{"formula": "stannite-type copper zinc tin sulphide", "xc": "r²SCAN", "second-order elastic constant C33 [GPa]": 103.4, "second-order elastic constant C44 [GPa]": 43.99}
{"formula": "indium gallium antimonide (InGa₂Sb₃)", "sg": "Imm2, #44", "xc": "PET-MAD-S 1.6 (machine-learned potential)", "Hill-averaged shear modulus G_H [GPa]": 25.80, "VRH Young's modulus [GPa]": 65.04, "VRH Poisson's ratio": 0.260, "Vickers hardness H_V from an empirical formula [GPa]": 3.896, "polycrystalline longitudinal elastic wave velocity v_l [km/s]": 3.785, "speed of sound (shear waves, polycrystal) [km/s]": 2.154}
{"formula": "EuAuSiGe2", "sg": "Cmmm", "xc": "PBE+U", "net magnetic moment μ [Bohr magnetons per atom]": 1.41}
{"formula": "Si₅C₇", "sg": "Amm2, #38", "case": "0.5 GPa", "xc": "rev-vdW-DF2", "average volume per atom [A^3/atom]": 12.7}
{"formula": "Gd2SiMoO8", "sg": "I-4", "xc": "r²SCAN", "highest spin magnetic moment among all atomic sites [μB]": 6.753}
{"formula": "ordered Sn₀.₇₅Si₀.₂₅Se₂", "sg": "C2/m, #12", "xc": "PBEsol", "crystal density [g cm⁻³]": 5.757, "average nearest-neighbor distance ⟨d_NN⟩ [angstrom]": 2.553, "unit-cell edge length a [angstrom]": 12.14, "cell parameter along the b axis [angstrom]": 7.698, "cell parameter along the c axis [angstrom]": 6.273, "conventional unit-cell parameter β [deg]": 91.24}
{"formula": "rhenium tungsten molybdenum oxide (ReWMo₂O₁₂)", "sg": "I4mm, #107", "case": "-1.2% strain applied along the [001] axis", "xc": "PBEsol", "remark": "doubtful", "strain-induced change in total energy [meV per atom]": 1.462}
{"formula": "GeSi₅", "sg": "Pmma, #51", "case": "-1.6% strain applied along the [010] axis", "xc": "PET-MAD-S 1.6 (machine-learned potential)", "average volume per atom [A^3/atom]": 20.4}
{"formula": "PbMgS2", "sg": "P3m1", "xc": "PBEsol", "formation energy [eV per atom]": -0.82}
{"formula": "ZrSnSe2Te2", "sg": "P2/m", "case": "on the lattice of ZrPtSe2Te2", "xc": "rVV10", "near-Fermi-level density of states (DOS, window half-width ≈ 0.2 eV) [states/eV per atom]": 0.427}
{"formula": "Sb₄AlP₂As₃", "sg": "I-4m2, #119", "case": "lattice fixed to that of In₄AlP₂As₃", "xc": "HSEsol", "calculated E_g [eV]": 0.00}
{"formula": "intermetallic CuCo₂", "sg": "C2/m, #12", "xc": "PBEsol", "crystal density [g cm⁻³]": 9.399, "average nearest-neighbor distance ⟨d_NN⟩ [angstrom]": 2.420, "unit-cell edge length a [angstrom]": 10.75, "cell parameter along the b axis [angstrom]": 2.465, "cell parameter along the c axis [angstrom]": 4.962, "conventional unit-cell parameter β [deg]": 102.9}
{"formula": "MgBr2", "case": "sheet", "xc": "LDA", "m_h* (harmonic average over directions) [m0]": 1.098}
{"formula": "carborundum", "sg": "P-6m2, #187", "case": "ε_biax = +1.2% in the (0001) plane", "xc": "GFN1-xTB (tight binding)", "calculated E_g [eV]": 2.14, "measured": "unstrained SiC (6H, P63mc): band gap = 3.02 eV (low temperature)"}
{"formula": "EuGe2-type barium silicide", "case": "[11-20]–[0001] shear strain: +4.5%", "xc": "WC", "calculated E_g [eV]": 0.00, "measured": "unstrained BaSi2 (phase not stated): band gap = 1.3 eV (approximate value)"}
{"formula": "potassium magnesium bismuth hydride (KMgBiH₆)", "sg": "P3m1, #156", "xc": "PBEsol", "bulk modulus B [GPa]": 11}